Sc substituting for Al at the coincidence interface of Al3Sc(111) with Si-terminated 3C-SiC(111), SiC strained 4.1% and 4.1% to fit a 4:13 surface-cell match at 13.9°, antisite density one per 1.16 nm² by DFT-PBEsol (remark: not checked against measurements; an idealized interface, with no sites tried inside the SiC) => segregation energy at the most stable site, relative to a substitutional site in bulk Al3Sc (negative = favorable segregation) -1.77 eV
S substituting for Al at the Σ5 (210)[001] symmetric tilt grain boundary in L1_2-Al3Sc, replacing Al at the most open boundary site, coverage of one solute atom per 1.12 nm² by DFT-r2SCAN (remark: not checked against measurements) => E_seg relative to a substitutional site in bulk Al3Sc (negative if bound) -0.96 eV
P substituting for Al at the coincidence interface of Al3Sc(111) with O-terminated α-quartz SiO2(0001), substituting for Al 3.0 Å from the interface plane, one solute atom per 0.87 nm², matched at 3:4 surface cells, rotated by 30°, SiO2 strained by 1.7% and 1.7% by DFT-r2SCAN (remark: not checked against measurements; an idealized interface, with no sites tried inside the SiO2; the partner has distorted; a lower structure may exist) => E_seg relative to a substitutional site in bulk Al3Sc (negative if bound) -0.90 eV
S substituting for Al at the coincidence interface of Al3Sc(111) with Ru(0001), substituting on the most compressed Al site, one solute atom per 0.87 nm², matched at 3:13 surface cells, rotated by 16.1°, Ru strained by 2.7% and 2.7% by DFT-r2SCAN (remark: not checked against measurements; an idealized interface, with no sites tried inside the Ru; the two sides sheared, so it depends on the coverage; the solute relaxes over 1 Å off that site) => E_seg relative to a substitutional site in bulk Al3Sc (negative if bound) -0.28 eV
substitutional Cl on Sc sites at the Al3Sc(111)/TiN(111) interface (N-terminated TiN), Γ = 1/0.87 atoms/nm², 1:4 interface supercell, twisted by 0°, TiN lattice strained -3.4% and -3.4% by DFT-r2SCAN (remark: not checked against measurements; an idealized interface, with no sites tried inside the TiN) => segregation energy at the most stable site, relative to a substitutional site in bulk Al3Sc (negative = favorable segregation) -1.25 eV
Sc_Al substitutional defect at the coincidence-site interface of Al3Sc(111) and N-terminated WC-structured TaN(0001), TaN strained -1.6% and -1.6% to fit a 1:4 surface-cell match at 0°, antisite density one per 0.87 nm² by DFT-PBEsol (remark: not checked against measurements; an idealized interface, with no sites tried inside the TaN) => segregation energy at the most stable site, relative to a substitutional site in bulk Al3Sc (negative = favorable segregation) -1.71 eV
S substituting for Al at the coincidence interface of Al3Sc(111) with two sheets of graphene, solute density one per 0.87 nm², 3:16 coincidence cell, 30° rotation, graphene strained by 1.8% and 1.8% by r²SCAN+rVV10 (remark: not checked against measurements; an idealized interface, with no sites tried inside the graphene) => segregation energy at the most stable site, relative to a substitutional site in bulk Al3Sc (negative = favorable segregation) -1.84 eV